First-principles data

The reaction H2(g) + Cl* → H* + HCl(g) (exchange with a surface group; the molecule's H atom bonds to the surface group's Cl atom, and the rest of the molecule stays on the surface) at a surface Al atom on otherwise clean AlSb(110) (a neighbouring Sb bears H, 1.61 nm² cell) was studied in r2SCAN+rVV10, where its Bader charge of the reacting Al atom at the transition state equals 1.97 e and its Bader charge of the reacting Cl atom at the transition state equals -0.62 e.
a near-interface H interstitial at SiO₂ on GaN(11̄00) (site in a-SiO₂ at 3.3 Å from interface no. 1, bound to 1 O in the +1 state and to 1 Si in the -1 state) was studied in hybrid DFT (HSE06) (remark: one site in one model; this method missed its lab check), where its isotropic hyperfine coupling constant A_iso of the 1H nucleus with the most spin density, charge state 0 equals 1459.9 MHz.
Within ωB97M(2) with measured sublimation enthalpies, the reaction Ru(hfac)2(CO)2(g) + 5 H2(g) + 6 O2(g) → Ru(s) + 6 CO2(g) + 6 CO(g) + 12 HF(g) (hfac: hexafluoroacetylacetonate) (remark: the same calculation in ωB97M-V missed its lab check) is found to have an enthalpy change of the reaction at 298 K of -27.51 eV.
the reaction Ru(chd)(CO)3* → Ru(cyclo[CH2CHCHCHCHCH])(CO)3* + H* on Al-terminated RuAl(100) precovered with 1.2 chd per nm² (1.61 nm² cell, chd: 1,3-cyclohexadiene) was studied in r2SCAN+rVV10//rev-vdW-DF2 (remark: the same calculation in rev-vdW-DF2 missed its lab check on clean surfaces' barriers), where its barrier height from the adsorbed reactant to the transition state equals 1.42 eV.
Within B3LYP-D4/C-PCM with no outer waters, the neutral complex [VO(C₂O₄)(H₂O)₃] in water (distorted octahedral, doublet, ligand bound by 2 carboxyl O; ligand, in any protonation state: oxalate) is found to have a highest harmonic frequency of 3833 cm⁻¹.
Cleavage along a (111) plane decorated with H interstitials in C in Fd3̄m (H in the uncleaved crystal, H areal density 9.12 nm⁻², i.e. 1 per 2 primitive 2D cells, uncharged cell, interlayer spacing 1.54 Å at the cut) was studied in DFT (r2SCAN) (remark: the guests' form in the crystal is probably only metastable), where its H Bader charge equals 0.13 e, its closest H-C contact equals 1.202 Å, its H magnetic moment equals 0.03 Bohr magnetons and its out-of-plane expansion at the sheet equals 0.50 Å.
a shorted capacitor of polar (Pca21) Hf0.5Zr0.5O2 (001) between Si-ended CoSi2(001) electrodes (8 cation planes thick, ordered alloy, fluorite-type CoSi2 strained to fit the film, abrupt single-domain model, polarization counted from cubic fluorite, with 1/2 H added for each outermost cation at its top interface, polarized away from the top interface, at the interface that the polarization points toward) was studied in r2SCAN+rVV10 (remark: not checked against measurements; the electrode is strained by up to 5.1%), where its areal number density of film O to electrode Si contacts equals 7.6 per nm², its shortest O(film)–Si(electrode) distance equals 1.73 Å, its mean contact distance d(O_film–Si_electrode) equals 1.73 Å, its areal number density of film Hf to electrode Si contacts equals 15.1 per nm², its shortest Hf(film)–Si(electrode) distance equals 2.82 Å and its mean contact distance d(Hf_film–Si_electrode) equals 2.95 Å.
Within r2SCAN ΔSCF on r2SCAN+rVV10 geometries, an F atom (bonded to Si) of intact adsorbed SiF4 on hydroxylated monoclinic ZrO2(-111), with 4.5 bridging OH per nm² (coverage 0.75 per nm²) (remark: not checked against measurements; a bond of the surface opens) is found to have an E_B(F 1s) − E_B(F 1s, F bonded to Si in SiF₄ gas) of -4.47 eV, an initial-state contribution to the F 1s core-level shift relative to F bonded to Si in gas-phase SiF₄ of -3.01 eV and a F 1s BE shift due to final-state effects, referenced to F bound to Si in SiF₄ vapor of -1.46 eV.